{"formula": "YSr2SbO6", "sg": "Fm-3m, cubic", "xc": "PBEsol", "average electron effective mass [m₀]": 0.36}
{"formula": "15R-SiC", "case": "+2.4% biaxial strain in the (0001) plane, other dimensions held", "xc": "revTPSS", "average electron effective mass [m₀]": 0.33, "measured": "unstrained SiC (15R, R3m): electron mass 1 m_e"}
{"formula": "orthorhombic YLaO3", "xc": "r2SCAN", "remark": "doubtful", "average electron effective mass [m₀]": 2.35}
{"formula": "Zn3MgO4", "sg": "Pmm2, orthorhombic", "case": "-1.6% uniaxial strain along [100]", "xc": "PBEsol", "average electron effective mass [m₀]": 0.21}
{"formula": "Sc3LuLa4O12", "sg": "P-1, triclinic", "case": "+3% shear strain between [010] and [100]", "xc": "r2SCAN", "average electron effective mass [m₀]": 1.45}
{"formula": "Na2MoO4", "sg": "Fd-3m", "case": "+1% uniaxial strain along [001]", "xc": "LAK", "remark": "doubtful", "average electron effective mass [m₀]": 4.81}
{"formula": "Al3In2Y3N8", "sg": "Cm, monoclinic", "xc": "PBEsol", "average electron effective mass [m₀]": 0.47}
{"formula": "Ge5Si3", "sg": "R3m, rhombohedral", "case": "+2.25% uniaxial strain along [0001], other dimensions held", "xc": "GFN1-xTB (tight binding)", "remark": "doubtful: the gap is so narrow that the bands may be inverted", "average electron effective mass [m₀]": 0.27}
{"formula": "GaCuSiO4", "sg": "Cc, monoclinic", "xc": "PBE", "average electron effective mass [m₀]": 1.42}
{"formula": "TiHfPb2O6", "sg": "P4/mmm, tetragonal", "xc": "PBEsol", "remark": "doubtful: the differences between the cells may be largely numerical noise or rounding", "average electron effective mass [m₀]": 0.73}
{"formula": "Ca4PSbO", "sg": "I4mm, tetragonal", "case": "-0.8% biaxial strain in the (001) plane", "xc": "PBE+D3(BJ)", "average electron effective mass [m₀]": 0.22}
{"formula": "defect chalcopyrite Ga2ZnS4", "case": "-2% biaxial strain in the (001) plane", "xc": "PBE", "average electron effective mass [m₀]": 0.22}
{"formula": "SnZrPb2Se6", "sg": "Cm, monoclinic", "case": "+2.25% shear strain between [100] and [010]", "xc": "PBE", "average electron effective mass [m₀]": 0.59}
{"formula": "MgCaCl4", "sg": "C2/m, monoclinic", "xc": "PBE+D3", "average electron effective mass [m₀]": 0.45}
{"formula": "GeSc3SbS7", "sg": "P3m1, trigonal", "xc": "r2SCAN", "average electron effective mass [m₀]": 1.45}
{"formula": "HfZrPb2O6", "sg": "Fm-3m, cubic", "xc": "PBE", "average electron effective mass [m₀]": 0.26}
{"formula": "SnGeSi2O8", "sg": "Cmm2, orthorhombic", "case": "-1% biaxial strain in the (001) plane", "xc": "r2SCAN", "average electron effective mass [m₀]": 0.34}
{"formula": "Mn3SSe2", "sg": "C2/m, monoclinic", "xc": "PBE", "remark": "doubtful", "average electron effective mass [m₀]": 1.06}
{"formula": "cubic perovskite NbKO3", "xc": "RPBE", "remark": "doubtful", "average electron effective mass [m₀]": 0.40}
{"formula": "InS", "case": "2D sheet, -1% biaxial strain in its plane", "xc": "r2SCAN", "average electron effective mass [m₀]": 0.38}
{"formula": "Zr3Si5C8", "sg": "P3m1, trigonal", "case": "+1% uniaxial strain along [0001]", "xc": "PBE", "average electron effective mass [m₀]": 0.85}
{"formula": "hexagonal La2O3", "sg": "P-3m1", "case": "-2% uniaxial strain along [0001]", "xc": "PBE+D3(BJ)", "average electron effective mass [m₀]": 1.41}
{"formula": "Cs2RbPb3I9", "sg": "P-3m1", "xc": "PBE", "average electron effective mass [m₀]": 0.18}
{"formula": "galena (PbS)", "case": "+1.6% uniaxial strain along [001]", "xc": "rev-vdW-DF2", "average electron effective mass [m₀]": 0.15, "measured": "PbS (Fm-3m): electron mass 0.16 m_e (300 K, n-type, 1-17e17 cm-3, apparent Faraday mass assuming spherical energy surfaces, Faraday rotation)"}